formula  space group  case  expt.  theory  remark  result
Sb4AlNAs4  I-4, no. 82  -  -  DFT (PBEsol)  -  V/N 24 Å^3/atom
FrK4Br5  Immm  +3.6% uniaxial strain along [010], other dimensions held  -  hybrid DFT (HSE06)  -  calculated direct gap E_g,dir 5.227 eV
Ti2N2O  Cmc2_1, no. 36  -  -  DFT (r2SCAN)  -  mass density 2.838 g/cm3; nearest-neighbor distance averaged over all atoms 1.847 angstrom; unit cell dimension a 10.04 angstrom; b 6.012 angstrom; c-axis length 5.418 angstrom; mean nearest-neighbour (NN) distance of titanium for a coordination number of 4 1.884 angstrom
rutile tin dioxide  -  -  electronic permittivity 3.92 (rutile, low temperature), refractive index 1.997 (tetragonal, 293 K)  DFT (r2SCAN)  -  average high-frequency dielectric constant 4.117; static refractive index n(0) averaged over directions 2.029
γ-titanium aluminide  -  [001], [110] shear strain component = +3.6%  -  hybrid DFT (HSE06)  -  lowest zone-centre optic mode frequency (negative when imaginary) 263.4 cm^-1
half-Heusler VCoGe  -  -  -  PET-OMat-S (machine-learned potential)  without LO-TO splitting  ω_max(Γ) 282 cm^-1
Ti4Ga2CN  P-3m1, no. 164  -  -  HSE12s  -  calculated energy gap 0.0 eV
Zr3Hf2TiGe2Si  Amm2, no. 38  -  -  DFT (PBEsol)  -  V/N 19 Å^3/atom
CuBC4N4  P-43m  -2.4% biaxial strain in the (111) plane  -  r2SCAN+D3(BJ)  without LO-TO splitting  ω_max(Γ) 2328 cm^-1
Ca2Zn3CdSe2Te4  C2  -  -  DFT (PBEsol)  -  calculated energy gap 0.9 eV
Sc3TiAu4  P4/mmm  -  -  DFT (PBEsol)  -  electronic density of states near the Fermi level (within about 0.2 eV) 0.891 states/eV per atom; electron spin polarization in an energy window around E_F 8.28 %; isotropic shear modulus μ (Hill approximation) 39.40 GPa; E_VRH 106.9 GPa; elastic stiffness coefficient c11 155.0 GPa; elastic stiffness coefficient c12 105.6 GPa
Mg2NiAl3  P6_3/mmc, no. 194  -  -  optB86b-vdW  -  electronic density of states near the Fermi level (within about 0.4 eV) 0.333 states/eV per atom
AgCuHgGeTe4  I-4, no. 82  -  -  DFT (LDA)  -  formation enthalpy -0.1 eV per atom
BaAuIn3  I4mm, no. 107  -  -  PET-MAD-S 1.6 (machine-learned potential)  -  V/N 28 Å^3/atom
ZnWSe4  C2/c, no. 15  under 1.5 GPa pressure  -  hybrid DFT (HSE06)  doubtful: the average over energy may be far from the value at the Fermi level itself, and can even change the other way  electronic density of states near the Fermi level (within about 0.4 eV) 0.192 states/eV per atom
Li2BaP2  I4/mmm, no. 139  -  -  PET-MAD-S 1.6 (machine-learned potential)  -  V/N 20 Å^3/atom
MgPd3Pt2  P-3m1, no. 164  with the lattice vectors of MgPd3Ag2  -  DFT (r2SCAN)  -  nearest-neighbor distance averaged over all atoms 2.702 angstrom; mean distance d_avg of the 14 nearest atoms from the Pt site 2.922 angstrom
LiScC  F-43m, no. 216  -  -  SCAN  -  V/N 12 Å^3/atom
PtSi (platinum silicide)  C2/m, no. 12  -  PtSi (B31, Pnma): band gap 0 eV (a metal, no gap)  vdW-DF3-opt2  -  calculated energy gap 0.0 eV
InGa3NAs3  Pm, no. 6  +1% isotropic strain within the (010) plane  -  SevenNet-0 (machine-learned potential)  -  lowest zone-centre optic mode frequency (negative when imaginary) 41.19 cm^-1
ordered Sn0.75Ge0.25S0.5Se1.5  P3m1, no. 156  uniaxial strain ε = +2.4% along [1-100]  -  optPBE-vdW  without LO-TO splitting  ω_max(Γ) 300 cm^-1
PdNiAuIn  Pmmm  -3% biaxial strain in the (001) plane  -  DFT (PBEsol)  doubtful  Fermi velocity averaged over the Fermi surface 4.364 10⁵ m/s
SnMoSe4  Cm, no. 8  -  -  rVV10  -  V/N 25 Å^3/atom
TlScF6  R-3, no. 148  under 5 GPa pressure  -  DFT (LDA)  without LO-TO splitting  ω_max(Γ) 583 cm^-1
Ti2GeN  R-3m  -  -  hybrid DFT (HSE06)  -  V/N 13 Å^3/atom
Cs3Au2Br  P4/mmm, no. 123  -  -  rev-vdW-DF2  -  V/N 40 Å^3/atom
Ti4P5  I4/m, no. 87  -  -  DFT (r2SCAN)  -  lowest zone-centre optic mode frequency (negative when imaginary) 144.9 cm^-1
Ca2SiO4  P21/m  -  -  r2SCAN+D3(BJ)-ATM  -  ΔE (vs. Pnma phase) 31.39 meV per atom
Ge3P4  P-43m, no. 215  with the lattice vectors of Si3P4  -  hybrid DFT (HSE06)  -  calculated energy gap 0.5 eV
Ta2ZrTiN4  Cmmm  -  -  vdW-DF-C09  doubtful: it includes the strain energy of another functional's geometry  formation enthalpy -1.8 eV per atom
GaSbSSe2  P3m1, no. 156  -  -  optPBE-vdW  -  V/N 25 Å^3/atom
ordered Ga0.75Al0.25As0.25P0.75  Pmm2, no. 25  -  -  hybrid DFT (HSE06)  -  calculated energy gap 2.1 eV